Calculated properties

HSE06 hybrid DFT gives As2 Ge3 Te6 (space group R3m, no. 160) a calculated band gap of 0.00 eV.

r2SCAN+rVV10 predicts that manganese titanium telluride (MnTiTe$_{4}$) (space group C2/m, no. 12) has a calculated band gap of 0.00 eV.

HSE06 hybrid DFT predicts that francium aluminum selenide (FrAlSe$_{2}$) (space group C2/c, no. 15) has a calculated band gap of 3.61 eV.

HSE06 hybrid DFT gives UNa3F7 (space group Cm) a calculated band gap of 3.57 eV.

r2SCAN meta-GGA predicts that Mn2Ir5GaB2 (space group P4/mbm) has a calculated band gap of 0.00 eV.

r2SCAN meta-GGA gives vanadium chromium germanide (V$_{6}$CrGe) (space group Pm$\bar{3}$, no. 200) a calculated band gap of 0.00 eV.

HSE06 hybrid DFT gives Br1 Cl7 Ni3 (space group Cm, no. 8) a calculated band gap of 0.27 eV.

r2SCAN meta-GGA predicts that Ge2 Mg1 O6 Sn1 (space group C2/c, no. 15) has a calculated band gap of 2.42 eV.

r2SCAN meta-GGA gives sodium phosphide (NaP$_{2}$) (space group C2/m, no. 12) a calculated band gap of 1.03 eV.

HSE06 hybrid DFT gives strontium titanium tantalum oxide (Sr$_{4}$Ti$_{3}$TaO$_{12}$) (space group Im$\bar{3}$m, no. 229) a calculated band gap of 0.00 eV.

HSE06 hybrid DFT predicts that As2 Ca1 Ni2 O8 (space group R$\bar{3}$, no. 148) has a calculated band gap of 4.78 eV.

HSE06 hybrid DFT predicts that BaErMn2O5 (space group P4/nmm) (remark: 4f levels left out) has a calculated band gap of 0.84 eV.